Calculated properties

Q: What does transition-state theory on RPBE//r²SCAN+rVV10 give for the reaction SiHCl3(g) → SiCl3* + H* (dissociative adsorption) at two neighbouring top atoms (bare Si and bare Si) on H-covered Si(111) surface, apart from the reacting sites (1.15 nm² cell) (remark: r2SCAN+rVV10 missed its lab check on barriers)?
A: The log10 r (r in s⁻¹ per free site), from the gas phase at 1 Torr and 400 °C is -2.0, the log10 r (r in s⁻¹ per free site), from the gas phase at 1 Torr and 600 °C is -1.1, the log10 r (r in s⁻¹ per free site), from the gas phase at 1 Torr and 800 °C is -0.4 and the log10 r (r in s⁻¹ per free site), from the gas phase at 1 Torr and 1000 °C is 0.0.

Task: estimate the transition-state theory on HSE06-D3(BJ)//r²SCAN+rVV10 with a ωB97M-V cluster correction result for the etch step (*O)2SiF2 + CH3F(g) → (*O)SiF3 + *OCH3 (CH3F breaking the Si-O back bond) on (0001)-oriented α-quartz (SiO2) with surface fluorine at an areal density of 9.7 atoms/nm² (1.44 nm² cell) (remark: r2SCAN+rVV10 missed its lab check on barriers).
Answer: log₁₀ of the barrier-crossing rate (s⁻¹ per free site) from the gas phase at 25 °C and 1 Torr -44.9, log₁₀ of the barrier-crossing rate (s⁻¹ per free site) from the gas phase at 250 °C and 1 Torr -25.1, log₁₀ of the barrier-crossing rate (s⁻¹ per free site) from the gas phase at 600 °C and 1 Torr -14.3, log10 k (k in s⁻¹, reaction from the adsorbed state, 25 °C) -37.5 and log10 k (k in s⁻¹, reaction from the adsorbed state, 250 °C) -16.8

Q: What does transition-state theory on RPBE//r²SCAN+rVV10 give for the reaction Si2H6(g) → SiH3* + SiH3* (dissociative adsorption) at the two atoms of one dimer (bare Si and bare Si) on otherwise H-covered Si(001)-2×1, with one Sb atom in the nearest like top site that isn't bonded to the site (no H on Sb, 2.36 nm² cell) (remark: r2SCAN+rVV10 missed its lab check on barriers)?
A: The log10 r (r in s⁻¹ per free site), from the gas phase at 1 Torr and 400 °C is -3.0, the log10 r (r in s⁻¹ per free site), from the gas phase at 1 Torr and 600 °C is -1.8, the log10 r (r in s⁻¹ per free site), from the gas phase at 1 Torr and 800 °C is -0.9 and the log10 r (r in s⁻¹ per free site), from the gas phase at 1 Torr and 1000 °C is -0.4.

Q: What does transition-state theory on HSE06-D3(BJ)//r²SCAN+rVV10 give for the reaction SiHCl3(g) → SiCl3* + H* (dissociative adsorption) at the two atoms of one dimer (bare Ge and bare Ge) on otherwise H-covered Ge(001)-2×1 (2.56 nm² cell) (remark: r2SCAN+rVV10 missed its lab check on barriers)?
A: The log10 r (r in s⁻¹ per free site), from the gas phase at 1 Torr and 300 °C is 0.6, the log10 r (r in s⁻¹ per free site), from the gas phase at 1 Torr and 400 °C is 0.7, the log10 r (r in s⁻¹ per free site), from the gas phase at 1 Torr and 500 °C is 0.8, the log10 of the surface reaction rate constant in s⁻¹, starting from the adsorbed state, at 300 °C is 7.1, the log10 of the surface reaction rate constant in s⁻¹, starting from the adsorbed state, at 400 °C is 7.8 and the log10 of the surface reaction rate constant in s⁻¹, starting from the adsorbed state, at 500 °C is 8.3.

Q: What does transition-state theory on HSE06-D3(BJ)//r²SCAN+rVV10 with a ωB97M-V cluster correction give for the etch step (*Ge)(*GeH)(*Si)SiH + HF(g) → (*GeH)(*Si)SiHF + *GeH (HF breaking the Si-Ge back bond) on H-terminated Si0.5Ge0.5(100)-(2×1) with one H per dimer atom (at the Si that starts bonded to H at 1.49, Si at 2.36, Ge at 2.40 and Ge at 2.45 Å, whose 2.40 Å bond breaks, 1.22 nm² cell) (remark: r2SCAN+rVV10 missed its lab check on barriers; one random arrangement of the alloy)?
A: The log₁₀ of the barrier-crossing rate (s⁻¹ per free site) from the gas phase at 25 °C and 1 Torr is -21.6, the log₁₀ of the barrier-crossing rate (s⁻¹ per free site) from the gas phase at 250 °C and 1 Torr is -10.9, the log₁₀ of the barrier-crossing rate (s⁻¹ per free site) from the gas phase at 600 °C and 1 Torr is -5.2, the log10 k (k in s⁻¹, reaction from the adsorbed state, 25 °C) is -15.4 and the log10 k (k in s⁻¹, reaction from the adsorbed state, 250 °C) is -3.6.

Task: estimate the transition-state theory on HSE06-D3(BJ)//r²SCAN+rVV10 with a ωB97M-V cluster correction result for the etch step (*N)2(*NH)SiF + H2O(g) → (*N)2SiF(OH)···*NH2 (H2O adding across the Si-N back bond (to *NH)) on β-Si3N4(0001) with 6.0 OH and 6.0 NH per nm² (1.50 nm² cell) (remark: r2SCAN+rVV10 missed its lab check on barriers; the surface is metastable, as it has a lower form).
Answer: log₁₀ of the barrier-crossing rate (s⁻¹ per free site) from the gas phase at 25 °C and 1 Torr -22.1, log₁₀ of the barrier-crossing rate (s⁻¹ per free site) from the gas phase at 250 °C and 1 Torr -11.8, log₁₀ of the barrier-crossing rate (s⁻¹ per free site) from the gas phase at 600 °C and 1 Torr -6.2, log10 k (k in s⁻¹, reaction from the adsorbed state, 25 °C) -19.6, log10 k (k in s⁻¹, reaction from the adsorbed state, 250 °C) -6.0 and log10 k (k in s⁻¹, reaction from the adsorbed state, 600 °C) 1.2